Calculated properties

[r²SCAN] tetragonal PtRh2Sc in P4/mmm: Sc 3d PDOS at E_F (states/eV/Sc atom) = 0.46, Rh 4d PDOS at E_F (states/eV/Rh atom) = 0.80, Pt 5d PDOS at E_F (states/eV/Pt atom) = 0.40
[r²SCAN] monoclinic Ga8Zn2Cu3 in P2/m: Im ε_inter at ħω = 0.5 eV = 157, Im ε_inter at ħω = 0.75 eV = 94, Im ε_inter at ħω = 1 eV = 65, Im ε_inter at ħω = 1.25 eV = 51, Im ε_inter at ħω = 1.5 eV = 40, Im ε_inter at ħω = 2 eV = 30